DFT results

Within DFT-r2SCAN, orthorhombic Hf<sub>7</sub>B<sub>4</sub>C<sub>4</sub> [Immm, No. 71] is found to have an interband part of Im ε(ω) at a photon energy of 0.5 eV of 18, an interband part of Im ε(ω) at a photon energy of 0.75 eV of 18, an interband part of Im ε(ω) at a photon energy of 1 eV of 20, an interband part of Im ε(ω) at a photon energy of 1.25 eV of 19, an interband part of Im ε(ω) at a photon energy of 1.5 eV of 18 and an interband part of Im ε(ω) at a photon energy of 2 eV of 16.
Within DFT-r2SCAN, tetragonal Ca<sub>2</sub>Au<sub>5</sub>Ge<sub>2</sub> [P4/mmm, No. 123] is found to have an interband part of Im ε(ω) at a photon energy of 3 eV of 8.9 and an interband part of Im ε(ω) at a photon energy of 5 eV of 5.1.
rhombohedral Mg<sub>2</sub>Ir<sub>3</sub>Si [R-3m, No. 166] was studied in DFT-r2SCAN, where its interband part of Im ε(ω) at a photon energy of 3 eV equals 16 and its interband part of Im ε(ω) at a photon energy of 5 eV equals 5.7.
tetragonal CaY<sub>4</sub>Ag<sub>5</sub> [P4/mmm, No. 123] was studied in DFT-r2SCAN, where its interband part of Im ε(ω) at a photon energy of 0.5 eV equals 89, its interband part of Im ε(ω) at a photon energy of 0.75 eV equals 47, its interband part of Im ε(ω) at a photon energy of 1 eV equals 19, its interband part of Im ε(ω) at a photon energy of 1.25 eV equals 8.8, its interband part of Im ε(ω) at a photon energy of 1.5 eV equals 6.4 and its interband part of Im ε(ω) at a photon energy of 2 eV equals 5.1.
trigonal ScMg<sub>2</sub>Zn<sub>3</sub> [P-3m1, No. 164] was studied in DFT-r2SCAN, where its interband part of Im ε(ω) at a photon energy of 3 eV equals 18 and its interband part of Im ε(ω) at a photon energy of 5 eV equals 5.5.
cubic ordered In<sub>0.75</sub>Ga<sub>0.25</sub> [Fm-3m, No. 225] was studied in DFT-r2SCAN, where its interband part of Im ε(ω) at a photon energy of 0.5 eV equals 82, its interband part of Im ε(ω) at a photon energy of 0.75 eV equals 39, its interband part of Im ε(ω) at a photon energy of 1 eV equals 67, its interband part of Im ε(ω) at a photon energy of 1.25 eV equals 68, its interband part of Im ε(ω) at a photon energy of 1.5 eV equals 34 and its interband part of Im ε(ω) at a photon energy of 2 eV equals 11.
tetragonal Mg<sub>2</sub>Pt<sub>4</sub>CuSi<sub>3</sub> [P-4m2, No. 115] was studied in DFT-r2SCAN, where its interband part of Im ε(ω) at a photon energy of 3 eV equals 8.7 and its interband part of Im ε(ω) at a photon energy of 5 eV equals 7.0.
AgCu2TiS4 [I-42m] was studied in DFT-r2SCAN, where its interband part of Im ε(ω) at a photon energy of 0.5 eV equals 15, its interband part of Im ε(ω) at a photon energy of 0.75 eV equals 12, its interband part of Im ε(ω) at a photon energy of 1 eV equals 5.2, its interband part of Im ε(ω) at a photon energy of 1.25 eV equals 3.1, its interband part of Im ε(ω) at a photon energy of 1.5 eV equals 2.2 and its interband part of Im ε(ω) at a photon energy of 2 eV equals 7.4.
La4Bi2SbP [P2/m] was studied in r2SCAN+rVV10, where its interband part of Im ε(ω) at a photon energy of 3 eV equals 11 and its interband part of Im ε(ω) at a photon energy of 5 eV equals 9.6.
Zr6Ru5Al7 [P63/mcm] was studied in DFT-r2SCAN, where its interband part of Im ε(ω) at a photon energy of 0.5 eV equals 77, its interband part of Im ε(ω) at a photon energy of 0.75 eV equals 55, its interband part of Im ε(ω) at a photon energy of 1 eV equals 39, its interband part of Im ε(ω) at a photon energy of 1.25 eV equals 37, its interband part of Im ε(ω) at a photon energy of 1.5 eV equals 32 and its interband part of Im ε(ω) at a photon energy of 2 eV equals 23.
Within DFT-r2SCAN, monoclinic IrGe<sub>2</sub> [C2/m, No. 12] is found to have an interband part of Im ε(ω) at a photon energy of 3 eV of 20 and an interband part of Im ε(ω) at a photon energy of 5 eV of 16.
MgZrZnGa [Pmmm] was studied in DFT-r2SCAN, where its interband part of Im ε(ω) at a photon energy of 3 eV equals 17 and its interband part of Im ε(ω) at a photon energy of 5 eV equals 9.6.
Within DFT-r2SCAN, hexagonal HfCo<sub>3</sub>B<sub>2</sub> [P6/mmm, No. 191] is found to have an interband part of Im ε(ω) at a photon energy of 0.5 eV of 62, an interband part of Im ε(ω) at a photon energy of 0.75 eV of 36, an interband part of Im ε(ω) at a photon energy of 1 eV of 30, an interband part of Im ε(ω) at a photon energy of 1.25 eV of 22, an interband part of Im ε(ω) at a photon energy of 1.5 eV of 26 and an interband part of Im ε(ω) at a photon energy of 2 eV of 22.
Within DFT-r2SCAN, monoclinic Ca<sub>2</sub>Pt<sub>2</sub>Ag [C2/c, No. 15] is found to have an interband part of Im ε(ω) at a photon energy of 3 eV of 9.9 and an interband part of Im ε(ω) at a photon energy of 5 eV of 6.7.
Within DFT-r2SCAN, tetragonal La<sub>2</sub>Cu<sub>4</sub>Ge<sub>3</sub>As [P4mm, No. 99] is found to have an interband part of Im ε(ω) at a photon energy of 3 eV of 14 and an interband part of Im ε(ω) at a photon energy of 5 eV of 10.
Within DFT-r2SCAN, rhombohedral Ti<sub>2</sub>SnP [R3m, No. 160] is found to have an interband part of Im ε(ω) at a photon energy of 3 eV of 19 and an interband part of Im ε(ω) at a photon energy of 5 eV of 10.
tetragonal Cu<sub>2</sub>AuAsS<sub>4</sub> [I-42m, No. 121] was studied in DFT-r2SCAN, where its interband part of Im ε(ω) at a photon energy of 0.5 eV equals 4.2, its interband part of Im ε(ω) at a photon energy of 0.75 eV equals 6.6, its interband part of Im ε(ω) at a photon energy of 1 eV equals 19, its interband part of Im ε(ω) at a photon energy of 1.25 eV equals 14, its interband part of Im ε(ω) at a photon energy of 1.5 eV equals 6.1 and its interband part of Im ε(ω) at a photon energy of 2 eV equals 4.6.
Within DFT-r2SCAN, orthorhombic Zr<sub>2</sub>IrPt<sub>5</sub> [Pbam, No. 55] is found to have an interband part of Im ε(ω) at a photon energy of 3 eV of 30 and an interband part of Im ε(ω) at a photon energy of 5 eV of 11.
Within DFT-r2SCAN, cubic Ba<sub>4</sub>Zn<sub>6</sub>F<sub>19</sub> [I23, No. 197] is found to have an interband part of Im ε(ω) at a photon energy of 0.5 eV of 0.30, an interband part of Im ε(ω) at a photon energy of 0.75 eV of 0.84, an interband part of Im ε(ω) at a photon energy of 1 eV of 0.34, an interband part of Im ε(ω) at a photon energy of 1.25 eV of 0.17, an interband part of Im ε(ω) at a photon energy of 1.5 eV of 0.17 and an interband part of Im ε(ω) at a photon energy of 2 eV of 0.10.
Within DFT-r2SCAN, orthorhombic Ba<sub>2</sub>CuZn<sub>3</sub> [Fmmm, No. 69] is found to have an interband part of Im ε(ω) at a photon energy of 0.5 eV of 45, an interband part of Im ε(ω) at a photon energy of 0.75 eV of 45, an interband part of Im ε(ω) at a photon energy of 1 eV of 44, an interband part of Im ε(ω) at a photon energy of 1.25 eV of 31, an interband part of Im ε(ω) at a photon energy of 1.5 eV of 13 and an interband part of Im ε(ω) at a photon energy of 2 eV of 8.9.
orthorhombic PrCoAl<sub>4</sub> [Pmma, No. 51] was studied in DFT-r2SCAN, where its interband part of Im ε(ω) at a photon energy of 0.5 eV equals 21, its interband part of Im ε(ω) at a photon energy of 0.75 eV equals 22, its interband part of Im ε(ω) at a photon energy of 1 eV equals 30, its interband part of Im ε(ω) at a photon energy of 1.25 eV equals 46, its interband part of Im ε(ω) at a photon energy of 1.5 eV equals 40 and its interband part of Im ε(ω) at a photon energy of 2 eV equals 23.
Within DFT-r2SCAN, monoclinic Sc<sub>4</sub>AsSe<sub>2</sub>S [P2/m, No. 10] is found to have an interband part of Im ε(ω) at a photon energy of 3 eV of 5.0 and an interband part of Im ε(ω) at a photon energy of 5 eV of 8.6.
Ba3PdPt [C2/m] was studied in DFT-r2SCAN, where its interband part of Im ε(ω) at a photon energy of 3 eV equals 6.6 and its interband part of Im ε(ω) at a photon energy of 5 eV equals 4.0.
Within DFT-r2SCAN, orthorhombic Ti<sub>6</sub>C<sub>4</sub>Sb [Cmcm, No. 63] is found to have an interband part of Im ε(ω) at a photon energy of 0.5 eV of 60, an interband part of Im ε(ω) at a photon energy of 0.75 eV of 38, an interband part of Im ε(ω) at a photon energy of 1 eV of 26, an interband part of Im ε(ω) at a photon energy of 1.25 eV of 21, an interband part of Im ε(ω) at a photon energy of 1.5 eV of 19 and an interband part of Im ε(ω) at a photon energy of 2 eV of 17.
Within DFT-r2SCAN, orthorhombic La<sub>12</sub>ZnSi<sub>5</sub> [Immm, No. 71] is found to have an interband part of Im ε(ω) at a photon energy of 0.5 eV of 73, an interband part of Im ε(ω) at a photon energy of 0.75 eV of 53, an interband part of Im ε(ω) at a photon energy of 1 eV of 36, an interband part of Im ε(ω) at a photon energy of 1.25 eV of 34, an interband part of Im ε(ω) at a photon energy of 1.5 eV of 26 and an interband part of Im ε(ω) at a photon energy of 2 eV of 21.
Ni4PtIn [F-43m] was studied in DFT-r2SCAN, where its interband part of Im ε(ω) at a photon energy of 0.5 eV equals 94, its interband part of Im ε(ω) at a photon energy of 0.75 eV equals 51, its interband part of Im ε(ω) at a photon energy of 1 eV equals 38, its interband part of Im ε(ω) at a photon energy of 1.25 eV equals 31, its interband part of Im ε(ω) at a photon energy of 1.5 eV equals 25 and its interband part of Im ε(ω) at a photon energy of 2 eV equals 20.
Within DFT-r2SCAN, Y6Cu2Ag [Immm] is found to have an interband part of Im ε(ω) at a photon energy of 0.5 eV of 73, an interband part of Im ε(ω) at a photon energy of 0.75 eV of 47, an interband part of Im ε(ω) at a photon energy of 1 eV of 34, an interband part of Im ε(ω) at a photon energy of 1.25 eV of 31, an interband part of Im ε(ω) at a photon energy of 1.5 eV of 25 and an interband part of Im ε(ω) at a photon energy of 2 eV of 15.
Within DFT-r2SCAN, CaY4S4 [C2/m] is found to have an interband part of Im ε(ω) at a photon energy of 3 eV of 2.7 and an interband part of Im ε(ω) at a photon energy of 5 eV of 4.0.
monoclinic AgGe<sub>3</sub>Te<sub>4</sub> [Pm, No. 6] was studied in r2SCAN+rVV10, where its interband part of Im ε(ω) at a photon energy of 3 eV equals 23 and its interband part of Im ε(ω) at a photon energy of 5 eV equals 3.3.
Zn3Al2 [R-3m] was studied in DFT-r2SCAN, where its interband part of Im ε(ω) at a photon energy of 0.5 eV equals 110, its interband part of Im ε(ω) at a photon energy of 0.75 eV equals 87, its interband part of Im ε(ω) at a photon energy of 1 eV equals 71, its interband part of Im ε(ω) at a photon energy of 1.25 eV equals 52, its interband part of Im ε(ω) at a photon energy of 1.5 eV equals 36 and its interband part of Im ε(ω) at a photon energy of 2 eV equals 33.
In2Ga17 [R-3m] was studied in DFT-r2SCAN, where its interband part of Im ε(ω) at a photon energy of 3 eV equals 7.4 and its interband part of Im ε(ω) at a photon energy of 5 eV equals 1.7.
Within DFT-r2SCAN, CoIrTe6 [R-3] is found to have an interband part of Im ε(ω) at a photon energy of 3 eV of 20 and an interband part of Im ε(ω) at a photon energy of 5 eV of 4.8.